Simulation summary

Calculations on the reaction O-Hf(NEtMe)3* + iPrOH → O-Hf(NEtMe)2(OiPr)* + HNEtMe (co-reactant's ligand exchange; following O-H* + Hf(NEtMe)4 → O-Hf(NEtMe)3* + HNEtMe; the grafted Hf is bonded to one O and one OH of the surface) on OH-terminated α-cristobalite SiO2(101), 4.9 single SiOH/nm² (lateral cell area of 1.63 nm²) with rev-vdW-DF2//r2SCAN+rVV10 (remark: r2SCAN+rVV10 missed its lab check on barriers; the saddle covers only part of the step) yield an activation barrier (from the adsorbed state) of 0.34 eV, a transition-state energy (relative to the separated reactants) of -0.63 eV, a reverse barrier (from the adsorbed products) of 0.36 eV and an overall barrier (largest rise from any state to a later one, desorption included) of 0.49 eV.
With HSE06, we obtain for the point defect Au_Ga in InGaZnO4 (IGZO) (P2/m, no. 10) (Ga and Zn ordered in rows, charge +1, spin 1/2, about Cs symmetry, nucleus: O with 2 Ga at 1.90 Å and 1 Zn at 2.02 Å, 2.64 Å from the atom with the most spin, mean of 2 alike) an isotropic ¹⁷O hyperfine coupling a of -2.44 MHz, an axial ¹⁷O hyperfine coupling b (A∥ = a + 2b) of -3.70 MHz, a quadrupole coupling eQVzz/h of ¹⁷O of 4.93 MHz, a field-gradient asymmetry η of 0.54, a net spin on the atom (in its Voronoi cell) of 0.018 electrons and a net p spin on the atom (in its PAW sphere) of 0.017 electrons.
Calculations on CH3C(C)CH adsorbed on Ru(0001) precovered with 2.0 CN per nm² (1.02 nm² cell) with optB88-vdW//rev-vdW-DF2 (remark: the same calculation in rev-vdW-DF2 missed its lab check on clean surfaces) yield a formation energy (against CH4(g) and H2(g)) of 3.02 eV and a change in adsorption energy from the clean surface (positive if weaker) of 0.01 eV.
With HSE06, we obtain for Cu on Hf's site in monoclinic HfO2 (P21/c) (in its lowest form at each charge) (remark: the supercell may bias an open shell's anisotropy; not checked against measurements) a lowest principal value of the elastic dipole (positive if it expands the crystal) (charge -2, Fermi level at the valence band top) of -1.4 eV, a middle principal value of the elastic dipole (positive if it expands the crystal) (charge -2, Fermi level at the valence band top) of 3.7 eV and a highest principal value of the elastic dipole (positive if it expands the crystal) (charge -2, Fermi level at the valence band top) of 8.5 eV.
Calculations on the aqueous cleavage of the Si-Si bond of SiH2(SiH3)-SiH3 (a cluster model of silicon) by H3PO4 (3 further explicit waters, etchant at 1 mol/L, direct path with no adduct) with ωB97M-V/C-PCM//B3LYP-D4 (remark: this method missed its lab check; the change with temperature is unreliable) yield a log10 of the Eyring rate per bond in s⁻¹ (80 °C, 1 mol/L of etchant) of -9.2 and a log10 of the Eyring rate per bond in s⁻¹ (160 °C, 1 mol/L of etchant) of -6.9.
Calculations on the In_Si-In_Si complex in Si (silicon) (charge -1, spin 1/2, about D3d symmetry, nucleus: Si with 4 Si at 2.34 to 2.37 Å, 3.71 Å from the atom with the most spin, mean of 6 alike) with HSE06 (remark: the isotropic part lacks core polarization) yield a principal ²⁹Si hyperfine value (smallest in size) of -15.2 MHz, a principal ²⁹Si hyperfine value (middle in size) of -15.9 MHz and a principal ²⁹Si hyperfine value (largest in size) of -24.4 MHz.
With r2SCAN + one-dimensional multiphonon theory with HSE06 coupling, we obtain for the point defect P_O in MgO (magnesia) (total spin moment of 0 μB in the +3 charge state and 1 μB in the +2 charge state) (remark: it has rearranged away from the named sites; a lower electronic state was found; one charge is never the lowest (negative U); the carrier changes its orbital on the way; one vibration describes it poorly; from an extrapolated curve; other routes probably dominate; such values missed their lab check badly, and real capture can be far faster) a direct multiphonon capture cross-section at 300 K (electron capture at charge +3) of 1.4e-16 cm².